Calculated properties

bare (110) face of tungsten, reaction [C8H17O3P]H* + Hf(NMe2)4 → [C8H17O3P]Hf(NMe2)3* + HNMe2 (Hf(NMe2)4 = tetrakis(dimethylamido)hafnium) at a full inhibitor layer of octylphosphonic acid (bound by OctPO3H2 → PC8H18O3* + ½ H2; 5.4 per nm²), less one molecule per cell,, 1.48 nm² supercell, gas pressure 10 Pa | transition-state theory on optB88-vdW//r2SCAN+rVV10 (remark: not checked against measurements; from a constrained structure, not a true saddle; the final products' energy is unknown; the reference layer relaxed to a lower form; with estimated vibrations) | log₁₀ of the net reaction rate per surface site (s⁻¹) at 150 °C, side reactions ignored -66.3 | log₁₀ of the net reaction rate per surface site (s⁻¹) at 250 °C, side reactions ignored -54.9 | log₁₀ of the net reaction rate per surface site (s⁻¹) at 350 °C, side reactions ignored -47.2
model SiOCH: methylated a-SiO2, 2.8 Si-CH3 nm⁻², 1.4 OH nm⁻², bis(hexafluoroacetylacetonato)copper adsorbed on a full inhibitor layer of (dimethylamino)trimethylsilane (bound by SiMe3(NMe2) + H* → SiC3H9* + C2H7N; 0.7 per nm²), in-plane cell area 1.45 nm² | transition-state theory on ωB97M-V//r2SCAN+rVV10 (remark: not checked against measurements; crowded by its periodic images; one patch of a glass that a learned potential made; the slab may have a lower form; with estimated vibrations) | Arrhenius activation energy E_a,des for desorption of the intact molecule, T = 250 °C 0.97 eV | 150 °C rate constant for desorption as the intact molecule, as log10(k/s⁻¹) 6.9 | 250 °C rate constant for desorption as the intact molecule, as log10(k/s⁻¹) 9.1 | 350 °C rate constant for desorption as the intact molecule, as log10(k/s⁻¹) 10.6
a-Si3N4 slab terminated by NH2 (4.3 nm⁻²) and NH (4.3 nm⁻²), bis(ethylcyclopentadienyl)ruthenium adsorbed on a full inhibitor layer of pinacolborane (bound by HBpin + H* → BC6H12O2* + H2; 1.7 per nm²), 1.16 nm² supercell, gas pressure 10 Pa | transition-state theory on rev-vdW-DF2//r2SCAN+rVV10 (remark: not checked against measurements; one patch of a glass that a learned potential made; the slab has a lower form; with estimated vibrations) | log10 θ_mol,eq (fractional, non-reactive) at 250 °C -9.0
OH-terminated hexagonal La2O3(0001) at a coverage of 10.0 OH nm⁻², reaction Ru(tmm)(CO)3 → RuC7H6O3* (in which the surface's O-H bond parts; Ru(tmm)(CO)3 = tricarbonyl(trimethylenemethane)ruthenium) at a full inhibitor layer of butanethiol (bound by BuSH + OH* → C4H9S* + H2O; 5.8 per nm²), less one molecule per cell,, in-plane cell area 1.20 nm² | r2SCAN+rVV10 (remark: an unconfirmed saddle; the slab has a lower form; the surface has many forms, and lower ones may exist) | Bader net atomic charge of the reacting O at the saddle point -1.17 e | Bader net atomic charge of the reacting H at the saddle point 0.57 e | Bader net atomic charge of the reacting C at the saddle point 1.07 e
bare (0001) face of ruthenium, tetrakis(dimethylamido)hafnium adsorbed on a full inhibitor layer of pentanenitrile (bound by BuCN → C5H8N* + ½ H2; 2.5 per nm²), less one molecule per cell,, in-plane cell area 1.57 nm² | transition-state theory on optB88-vdW//r2SCAN+rVV10 (remark: not checked against measurements; with estimated vibrations) | Arrhenius activation energy E_a,des for desorption of the intact molecule, T = 250 °C 1.98 eV | 150 °C rate constant for desorption as the intact molecule, as log10(k/s⁻¹) -0.1 | 250 °C rate constant for desorption as the intact molecule, as log10(k/s⁻¹) 4.5 | 350 °C rate constant for desorption as the intact molecule, as log10(k/s⁻¹) 7.5
bare (110) face of molybdenum, reaction [C6H5N]H* + AlCl3 → [C6H5N]AlCl2* + HCl at a full inhibitor layer of aniline (bound by aniline → C6H6N* + ½ H2; 2.6 per nm²), 1.54 nm² supercell, gas pressure 10 Pa | transition-state theory on optB88-vdW//r2SCAN+rVV10 (remark: not checked against measurements; from a constrained structure, not a true saddle; the products lie above the transition state; with estimated vibrations) | Arrhenius parameter E_a for the rate constant from the adsorbed state at 250 °C 2.02 eV | log10(k/s⁻¹) from the adsorbed state at 250 °C -6.4 | decadic logarithm of the reaction probability per incident molecule at 250 °C -7.7
bare (111) face of copper, HfCl4 adsorbed on a full inhibitor layer of 1,2-ethanedithiol (bound by ethanedithiol → C2H5S2* + ½ H2; 6.1 per nm²), less one molecule per cell,, in-plane cell area 1.48 nm² | rev-vdW-DF2//r2SCAN+rVV10 (remark: not checked against measurements; the reference layer relaxed to a lower form) | molecular E_ads, negative for exothermic adsorption -1.10 eV
4H-SiC(0001), with one OH on each top Si atom, reaction O-H* + Hf(MeCp)2Me(OMe) → O-Hf(MeCp)2(OMe)* + CH4 (Hf(MeCp)2Me(OMe) = methoxo(methyl)bis(methylcyclopentadienyl)hafnium), 0.98 nm² cell | r2SCAN+rVV10 (remark: this method missed its lab check on barriers; on the hexagonally stacked one of this polytype's two terraces; the saddle may be that of another motion) | activation barrier from the adsorbed state 1.18 eV | transition-state energy referenced to the reactants at infinite separation 0.35 eV
non-crystalline HfO2 with 6.7 surface OH groups per square nanometer, reaction O-[C3H9Si]* + InMe3 → O-InMe2* + [C3H9Si]Me (InMe3 = trimethylindium) at a full inhibitor layer of (dimethylamino)trimethylsilane (bound by SiMe3(NMe2) + H* → SiC3H9* + C2H7N; 2.5 per nm²), 1.19 nm² supercell, gas pressure 10 Pa | transition-state theory on r2SCAN+rVV10 (remark: not checked against measurements; from a constrained structure, not a true saddle; one patch of a glass that a learned potential made; with estimated vibrations) | log₁₀ of the net reaction rate per surface site (s⁻¹) at 150 °C, side reactions ignored -15.8 | log₁₀ of the net reaction rate per surface site (s⁻¹) at 250 °C, side reactions ignored -13.5 | log₁₀ of the net reaction rate per surface site (s⁻¹) at 350 °C, side reactions ignored -11.9
clean NiAl(110), MoCl5 adsorbed on a full inhibitor layer of butanethiol (bound by BuSH → C4H9S* + ½ H2; 6.5 per nm²), less one molecule per cell,, 0.92 nm² supercell, gas pressure 10 Pa | transition-state theory on r2SCAN+rVV10 (remark: not checked against measurements; each molecule is taken to wait as the bound ion; the adsorbed precursor is ionized, so this holds only at about one per cell; the reference layer relaxed to a lower form; with estimated vibrations) | log10 θ_mol,eq (fractional, non-reactive) at 400 °C -1.3
amorphous Al2O3 with 7.2 F per nm², reaction F* + HfCl4 → Cl* + HfFCl3 at a full inhibitor layer of (dimethylamino)trimethylsilane (bound by SiMe3(NMe2) → SiMe3(NMe2)*; 0.9 per nm²), 1.11 nm² cell, gas at 10 Pa | transition-state theory on optB88-vdW//r2SCAN+rVV10 (remark: not checked against measurements; from a constrained structure, not a true saddle; one patch of a glass that a learned potential made; the slab has a lower form; with estimated vibrations) | log₁₀ of the net reaction rate per surface site (s⁻¹) at 150 °C, side reactions ignored 2.1 | log₁₀ of the net reaction rate per surface site (s⁻¹) at 250 °C, side reactions ignored 4.0 | log₁₀ of the net reaction rate per surface site (s⁻¹) at 350 °C, side reactions ignored 3.9
amorphous WO3 with 4.1 OH per nm² (a model of tungsten's native oxide), carrying the product of O-H* + MoOF4 → O-MoOF3* + HF, H2 adsorbed, 1.46 nm² cell | r2SCAN+rVV10 (remark: one patch of a glass that a learned potential made; the precursor's own reaction is doubtful) | change in the surface-normal dipole moment per cell on adsorption, positive if its positive end is on the vacuum side -0.05 e Å | zero-point energy correction to the adsorption energy 0.05 eV | entropy change on adsorption (harmonic approximation, 250 °C, 1 bar) -65 J/(mol K)